Simulation summary

We ran PBEsol on HSE06 geometries on a Ti_In-O_i pair in bixbyite In2O3 in No. 206 (charge +2, spin 1/2, on the In site with 6 O at a mean 2.19 Å, about C1 symmetry, nucleus: O with 1 O at 1.31 Å, 1 Ti at 2.13 Å and 1 In at 2.27 Å, part of the defect and with the most spin) and found that its a_iso(¹⁷O) is -19.8 MHz, its axial component of the ¹⁷O hyperfine tensor, (A∥ − A_iso)/2 is -77.4 MHz and its spin density integrated over the atom's Voronoi cell is 0.451 electrons.
We ran PBEsol on HSE06 geometries on Cr on Ge's site in rutile GeO2 in P42/mnm (charge -1, spin 3/2, about D2h symmetry, nucleus: O with 2 Ge at 1.84 to 1.86 Å and 1 Cr at 1.94 Å, 1.94 Å from the atom with the most spin, mean of 4 alike) and found that its a_iso(¹⁷O) is 3.22 MHz, its axial component of the ¹⁷O hyperfine tensor, (A∥ − A_iso)/2 is -1.81 MHz, its C_Q(¹⁷O) is 6.78 MHz and its spin density integrated over the atom's Voronoi cell is 0.036 electrons.
When an Al_Y-Ge_Y pair in bixbyite Y2O3 (charge 0, spin 1/2, on the Y site with 6 O at a mean 2.28 Å and the Y site with 6 O at a mean 2.28 Å, about C1 symmetry, nucleus: O with 1 Ge at 1.89 Å and 3 Y at 2.37 to 2.47 Å, 1.89 Å from the atom with the most spin) is calculated with HSE06 (remark: this charge is never the stable one), the a_iso(¹⁷O) is -63.6 MHz, the axial component of the ¹⁷O hyperfine tensor, (A∥ − A_iso)/2 is -16.5 MHz, the C_Q(¹⁷O) is -4.99 MHz, the η_Q is 0.30, the spin density integrated over the atom's Voronoi cell is 0.104 electrons and the s-orbital spin population in the atom's PAW sphere is 0.008 electrons.
When a Ga_Si-O_i pair in 4H-SiC in No. 186 (4H polytype, charge 0, spin 1/2, on the quasi-cubic site of Si, about Cs symmetry, nucleus: O with 1 C at 1.35 Å, 1 Si at 1.65 Å and 1 Ga at 2.01 Å, part of the defect, 1.35 Å from the atom with the most spin) is calculated with r2SCAN on HSE06 geometries (remark: in a test radical the isotropic part was over 25% off the all-electron value), the a_iso(¹⁷O) is -39.0 MHz and the axial component of the ¹⁷O hyperfine tensor, (A∥ − A_iso)/2 is -16.8 MHz.
When a Si_Hf-Sn_Hf pair in baddeleyite-type HfO2 (charge -1, spin 1/2, about C1 symmetry, nucleus: O with 2 Hf at 2.01 to 2.11 Å and 1 Sn at 2.07 Å, 2.07 Å from the atom with the most spin) is calculated with DD-PBE0 on HSE06 geometries (remark: this charge is never the stable one), the a_iso(¹⁷O) is -54.0 MHz, the axial component of the ¹⁷O hyperfine tensor, (A∥ − A_iso)/2 is -9.95 MHz, the C_Q(¹⁷O) is -2.10 MHz and the spin density integrated over the atom's Voronoi cell is 0.062 electrons.
We ran HSE06 on a Sc_Zr-Ta_Zr pair in monoclinic ZrO2 (charge -1, spin 1/2, about C1 symmetry, nucleus: O with 1 Zr at 2.02 Å, 1 Ta at 2.03 Å and 1 Sc at 2.17 Å, 2.03 Å from the atom with the most spin) and found that its a_iso(¹⁷O) is 5.06 MHz, its axial component of the ¹⁷O hyperfine tensor, (A∥ − A_iso)/2 is -2.77 MHz, its C_Q(¹⁷O) is -1.49 MHz, its η_Q is 0.64, its spin density integrated over the atom's Voronoi cell is 0.033 electrons and its s-orbital spin population in the atom's PAW sphere is -0.001 electrons.
When a Si_Ga-Zn_Ga pair in β-Ga2O3 (charge +1, spin 1/2, on the Ga site with 4 O at a mean 1.84 Å and the Ga site with 4 O at a mean 1.84 Å, about C1 symmetry, nucleus: O with 2 Ga at 1.91 to 2.03 Å and 1 Zn at 2.02 Å, with the most spin) is calculated with DD-PBE0 on HSE06 geometries, the a_iso(¹⁷O) is -70.8 MHz, the axial component of the ¹⁷O hyperfine tensor, (A∥ − A_iso)/2 is -115 MHz, the C_Q(¹⁷O) is -10.1 MHz and the spin density integrated over the atom's Voronoi cell is 0.738 electrons.
When a C_O-C_O pair in corundum (Al2O3) (charge -1, spin 1/2, about C1 symmetry, nucleus: O with 4 Al at 1.87 to 1.93 Å, 2.81 Å from the atom with the most spin) is calculated with PBEsol on HSE06 geometries, the a_iso(¹⁷O) is -10.9 MHz, the axial component of the ¹⁷O hyperfine tensor, (A∥ − A_iso)/2 is -2.75 MHz, the C_Q(¹⁷O) is 2.05 MHz and the spin density integrated over the atom's Voronoi cell is 0.018 electrons.
We ran r2SCAN on HSE06 geometries on the point defect Pd_Zn in wurtzite ZnO in No. 186 (charge -1, spin 1/2, about Cs symmetry, nucleus: O with 4 Zn at 1.96 to 1.99 Å, 3.25 Å from the atom with the most spin) (remark: in a test radical the isotropic part was over 25% off the all-electron value) and found that its a_iso(¹⁷O) is -3.75 MHz and its axial component of the ¹⁷O hyperfine tensor, (A∥ − A_iso)/2 is -1.15 MHz.
We ran HSE06 on the point defect Na_Mg in MgO in No. 225 (charge 0, spin 1/2, about Cs symmetry, nucleus: O with 5 Mg at 2.02 to 2.12 Å and 1 Na at 2.21 Å, 3.09 Å from the atom with the most spin) (remark: HSE06, which gave the structure, may spread the hole too far; its structure isn't quite that of the measured centre) and found that its a_iso(¹⁷O) is -3.25 MHz, its axial component of the ¹⁷O hyperfine tensor, (A∥ − A_iso)/2 is -8.50 MHz, its spin density integrated over the atom's Voronoi cell is 0.051 electrons, its s-orbital spin population in the atom's PAW sphere is 0.001 electrons and its p-projected spin magnetization within the atom's PAW sphere is 0.045 electrons.
When the point defect Y_Zr in HfZrO4 in No. 7 (polar orthorhombic phase, Hf and Zr in alternate (001) planes, charge +1, spin 1, about C1 symmetry, nucleus: O with 1 Zr at 2.13 Å, 1 Hf at 2.19 Å and 1 Y at 2.38 Å, with the most spin) is calculated with r2SCAN on HSE06 geometries (remark: a lower, rearranged state exists; in a test radical the isotropic part was over 25% off the all-electron value), the a_iso(¹⁷O) is -40.8 MHz and the axial component of the ¹⁷O hyperfine tensor, (A∥ − A_iso)/2 is -51.4 MHz.
We ran HSE06 on a Na_Sr-Sc_Ti pair in tetragonal SrTiO3 (charge -1, spin 1/2, about C1 symmetry, nucleus: O with 2 Ti at 2.05 to 2.07 Å, 1 Na at 2.74 Å and 2 Sr at 2.74 to 2.81 Å, with the most spin) (remark: this charge is never the stable one; some of the distortion may be the host's own) and found that its a_iso(¹⁷O) is -42.4 MHz, its axial component of the ¹⁷O hyperfine tensor, (A∥ − A_iso)/2 is -109 MHz, its C_Q(¹⁷O) is -12.5 MHz, its η_Q is 0.23, its spin density integrated over the atom's Voronoi cell is 0.722 electrons and its s-orbital spin population in the atom's PAW sphere is 0.011 electrons.
We ran r2SCAN on HSE06 geometries on Hf on Si's site next to N on O's site in α-quartz SiO2 in P3221 (charge +2, spin 1/2, about C1 symmetry, nucleus: O with 1 Si at 1.63 Å and 1 Hf at 1.91 Å, 2.74 Å from the atom with the most spin) (remark: in a test radical the isotropic part was over 25% off the all-electron value) and found that its a_iso(¹⁷O) is -7.85 MHz and its axial component of the ¹⁷O hyperfine tensor, (A∥ − A_iso)/2 is -3.80 MHz.
When a N_O-H_i pair in hexagonal La2O3 in No. 164 (charge -1, spin 1/2, on the O site with 6 La at a mean 2.73 Å, about C3v symmetry, nucleus: O with 4 La at 2.30 to 2.42 Å and 1 H at 2.64 Å, 2.64 Å from the atom with the most spin, mean of 3 alike) is calculated with DD-PBE0 on HSE06 geometries (remark: this charge is never the stable one), the a_iso(¹⁷O) is -2.81 MHz, the axial component of the ¹⁷O hyperfine tensor, (A∥ − A_iso)/2 is -3.94 MHz, the C_Q(¹⁷O) is 1.04 MHz and the spin density integrated over the atom's Voronoi cell is 0.047 electrons.
When a F_O-O_N pair in sinoite (Si2N2O) (charge +1, spin 1/2, about C1 symmetry, nucleus: O with 2 Si at 1.60 to 1.64 Å, 3.51 Å from the atom with the most spin) is calculated with PBEsol on HSE06 geometries (remark: this charge is never the stable one), the a_iso(¹⁷O) is -3.15 MHz, the axial component of the ¹⁷O hyperfine tensor, (A∥ − A_iso)/2 is -1.65 MHz, the C_Q(¹⁷O) is -5.32 MHz and the spin density integrated over the atom's Voronoi cell is 0.020 electrons.
When N on O's site next to N on O's site in InGaZnO4 in P2/m (Ga and Zn ordered in rows, charge -1, spin 1/2, on the O site with 2 Ga and 2 Zn at a mean 2.03 Å and the O site with 2 Ga and 2 Zn at a mean 2.03 Å, about C1 symmetry, nucleus: O with 2 Ga at 1.87 to 2.19 Å and 2 Zn at 1.97 Å, 2.77 Å from the atom with the most spin) is calculated with PBEsol on HSE06 geometries, the a_iso(¹⁷O) is -9.91 MHz, the axial component of the ¹⁷O hyperfine tensor, (A∥ − A_iso)/2 is -5.94 MHz and the spin density integrated over the atom's Voronoi cell is 0.034 electrons.
When the point defect P_Si in ZrSiO4 in No. 141 (charge -2, spin 1/2, about C1 symmetry, nucleus: O with 1 Si at 1.66 Å and 2 Zr at 2.08 to 2.31 Å, 2.87 Å from the atom with the most spin) is calculated with PBEsol on HSE06 geometries (remark: this charge is never the stable one), the a_iso(¹⁷O) is -14.5 MHz, the axial component of the ¹⁷O hyperfine tensor, (A∥ − A_iso)/2 is -1.54 MHz and the spin density integrated over the atom's Voronoi cell is 0.015 electrons.